[HSE06 on r²SCAN geometries] amorphous InGaZnO4 of low density (5.53 g/cm³), Ga atom (bonded to 4 O; to 5 O without the defect; 3.59 Å from the defect) at interstitial H (charge -1; as H on metal; nearest metals In at 1.9 Å, In at 2.3 Å, Ga at 3.2 Å, In at 3.2 Å and In at 3.3 Å) (remark: such values missed their lab check; a learned potential made the glass; usually not the lowest form at this charge): C_Q (e²qQ/h) of ⁷¹Ga = 17.7 MHz